Computed values

Within r²SCAN, Zr$_{4}$CuAs [P4/mcc] is found to have a density of states within about 0.4 eV of the Fermi energy of 0.837 states/eV per atom. Within HSE, Bi substituting for Sn in Ba2CaSnSe4 [P2/m] (1 in 4) is found to have a calculated width of the largest electronic gap close to E$_{F}$ of 1.279 eV, a calculated energy gap between occupied and unoccupied states of 0.518 eV, a net spin magnetic moment per cell of 1 μ_B and a largest single-site spin moment (m$_{max}$) of 0.294 μ_B. Within DFT-LDA, the neutral point defect $\mathrm{V_{Au}}$ in BaAu$_{3}$Bi$_{3}$ [P6$_{3}$/m] (28-atom supercell) is found to have a density of states within about 0.4 eV of the Fermi energy of 0.417 states/eV per atom. The point defect $\mathrm{Mo_{W}}$ (site 2 of 4) in W$_{4}$Ni$_{3}$ [P1] (substitution level 1/16) was studied in GGA-PBEsol, where its density of states within about 0.4 eV of the Fermi energy equals 0.909 states/eV per atom. Within HSE, Cs$_{4}$RuO$_{4}$ [I4/m] (remark: not the ground state) is found to have a unit-cell parameter a of 8.696 Å, a unit-cell edge length c of 5.991 Å, a mass density of 5.107 g/cm³, an average nearest-neighbor distance of 2.282 Å and a shortest interatomic contact of 1.884 Å. In substituting for Ni in V3Ni [Pm-3n] (1 in 8) was studied in HSE12s, where its density of states within about 0.4 eV of the Fermi energy equals 0.825 states/eV per atom. Within PET-OMat-S (machine-learned potential), a neutral N interstitial in Hf2TaNbC4 [I4/mmm] (32-atom cell, from the pure elements) is found to have an E$_{f}$ of 3.3 eV. Within GGA-PBEsol, the (101) surface of Co2Ni3 [I4/mmm] (9.7 Å film) is found to have a density of states within about 0.2 eV of the Fermi energy of 1.125 states/eV per atom, a spin polarization P close to the Fermi level of -73.40 % and a largest single-site spin moment (m$_{max}$) of 1.898 μ_B. The point defect $\mathrm{Cu_{Zn}}$ in CdHg$_{2}$ZnS$_{4}$ [I$\bar{4}$2m] (substitution level 1/4) was studied in r²SCAN, where its energy of substitution equals 1.8 eV. The (11-20) surface of Sc2GeTe [P63/mmc] (4.0 Å film) was studied in GGA-PBEsol, where its ionization potential equals 4.6 eV. Within GGA-PBEsol, the (11-20) surface of WCr3Al2C2 [P3m1] (4.3 Å film) is found to have a net spin moment of 0.3 μB/atom. A neutral Ta-on-Hf antisite (site 1 of 2) in Hf2Ta3Mo3C8 [P1] (32-atom cell) was studied in GGA-PBEsol (remark: doubtful: the cells may differ in a second way, such as a distortion that only some of them made, so their differences needn't come from the stated change), where its density of states within about 0.4 eV of the Fermi energy equals 0.306 states/eV per atom. Li$_{2}$H$_{6}$PtO$_{6}$ [P$\bar{3}$] was studied in HSE06+D3, where its atomic volume equals 7 Å³/atom. Within PET-OMat-S (machine-learned potential), Sc$_{2}$Fe$_{3}$RuC$_{2}$P$_{2}$ [Cm] is found to have a Hill-averaged shear modulus G$_{H}$ of 85.44 GPa, a Young's modulus E in the Hill approximation of 225.0 GPa, a Γ-point frequency of the computational cell's topmost phonon branch of 973.0 cm⁻¹, an enthalpy of mixing ΔH$_{mix}$ from the Cmcm end members ScFe$_{2}$CP and ScRu$_{2}$CP of 15.59 meV per atom, a ν (Hill average) of 0.317 and a speed of sound (longitudinal, polycrystalline) of 7.285 km/s. The point defect $\mathrm{I_{Te}}$ (next to 2 Bi, 3 K and 1 Sc) in K$_{2}$ScBiTe$_{4}$ [P2/m] (substitution level 1/16) was studied in HSE (remark: doubtful: it includes the strain energy of another functional's geometry), where its energy of substitution equals 0.6 eV. The (001) face of Mg$_{3}$MoN$_{3}$ [Cmcm] (11.1 Å slab) was studied in r²SCAN, where its E$_{surf}$ equals 1.0 J/m^2.